{"compound": "SiGe(010)", "space_group": "Cm", "system": "4.0 Å slab, dangling bonds saturated with H", "method": "HSEsol", "E_vac − E_CBM [eV]": 2.8}
{"compound": "titanium diselenide (TiSe2)", "system": "sheet", "method": "GGA-PBE", "E_vac − E_CBM [eV]": 5.6}
{"compound": "SnSi3 (tin silicide)", "space_group": "R3m", "system": "(11-20) face, 8.1 Å slab, dangling bonds saturated with H", "method": "GGA-PBE", "E_vac − E_CBM [eV]": 3.5}
{"compound": "vacancy-ordered double perovskite cesium hexachlorostannate(IV)", "system": "(110) face, 11.0-Å-thick slab", "method": "HSE06@PBE", "E_vac − E_CBM [eV]": 4.1}
{"compound": "InGaSb2 (indium gallium antimonide)", "space_group": "P3m1", "system": "(11-20) face, 6.7-Å-thick slab", "method": "HSE03", "E_vac − E_CBM [eV]": 4.3}
{"compound": "boron nitride (BN)", "space_group": "P-6m2", "system": "sheet, layer number N = 1", "method": "GGA-PBE", "E_vac − E_CBM [eV]": 1.2, "measured": "BN (cubic, F-43m): electron affinity -0.3 eV"}
{"compound": "Ga3Al2As5 (gallium aluminum arsenide)", "space_group": "Imm2", "system": "(100) face, 8.1-Å-thick slab", "method": "GGA-PBE", "E_vac − E_CBM [eV]": 4.0}
{"compound": "Cu2InAlO4", "space_group": "C2/m", "system": "(010) surface, 7.6 Å film", "method": "GGA-PBE", "E_vac − E_CBM [eV]": 4.2}
{"compound": "GaAlAs2 (gallium aluminum arsenide)", "space_group": "Cm", "system": "(010) face, 8.0-Å-thick slab", "method": "HSE06@PBE", "E_vac − E_CBM [eV]": 3.9}
{"compound": "CdSnS2 (cadmium tin sulfide)", "space_group": "R3m", "system": "sheet, layer number N = 1", "method": "PBE0@PBE", "remark": "doubtful", "E_vac − E_CBM [eV]": 4.9}
{"compound": "Al2PAs", "space_group": "Cm", "system": "(010) surface, 11.9 Å film", "method": "GGA-PBEsol", "E_vac − E_CBM [eV]": 4.5}
{"compound": "Sb4Se3Te3(010)", "space_group": "C2/m", "system": "8.3-Å-thick slab", "method": "r²SCAN", "E_vac − E_CBM [eV]": 4.0}
{"compound": "HfPtS2Se2(110)", "space_group": "Imm2", "system": "15.8-Å-thick slab", "method": "r²SCAN", "E_vac − E_CBM [eV]": 5.4}
{"compound": "InGaAlAs3 (indium gallium aluminum arsenide)", "space_group": "P3m1", "system": "(11-20) face, 8.2-Å-thick slab", "method": "GGA-PBE", "E_vac − E_CBM [eV]": 4.0}
{"compound": "SnPt2SSe5", "space_group": "Cm", "system": "sheet, 1 layer", "method": "PBE+D3(BJ)", "remark": "doubtful", "E_vac − E_CBM [eV]": 4.5}
{"compound": "K2HgO2 (potassium mercury oxide)", "space_group": "I4/mmm", "system": "(100) face, 5.8-Å-thick slab", "method": "PBE+D3(BJ)", "E_vac − E_CBM [eV]": 2.6}
{"compound": "zirconium orthosilicate (ZrSiO4)", "space_group": "F-43m", "system": "(110) face, 8.8-Å-thick slab", "method": "HSE06@PBE", "E_vac − E_CBM [eV]": 4.4}
{"compound": "Sn3ZnO4", "space_group": "Pmm2", "system": "sheet, 1 layer", "method": "r2SCAN+D3(BJ)", "remark": "doubtful", "E_vac − E_CBM [eV]": 2.2}
{"compound": "vacancy-ordered double perovskite cesium hexabromoplatinate(110)", "space_group": "Fm-3m", "system": "15.0-Å-thick slab", "method": "GGA-PBEsol", "E_vac − E_CBM [eV]": 5.1}
{"compound": "WSSe", "space_group": "P-3m1", "system": "sheet, layer number N = 1", "method": "HSE06@PBE", "remark": "doubtful", "E_vac − E_CBM [eV]": 3.6}
{"compound": "HgZnSeTe(11-20)", "space_group": "P3m1", "system": "6.5-Å-thick slab", "method": "SCAN", "E_vac − E_CBM [eV]": 4.2}
{"compound": "rhombohedral chromium(III) bromide", "system": "sheet, layer number N = 1", "method": "r2SCAN+rVV10", "E_vac − E_CBM [eV]": 4.8}
{"compound": "Ga3Al2P5 (gallium aluminum phosphide)", "space_group": "Cm", "system": "(010) face, 7.7-Å-thick slab", "method": "GGA-PBE", "E_vac − E_CBM [eV]": 4.3}
{"compound": "MgZn3S2Se2(11-20)", "space_group": "P3m1", "system": "9.8-Å-thick slab", "method": "LDA", "E_vac − E_CBM [eV]": 3.9}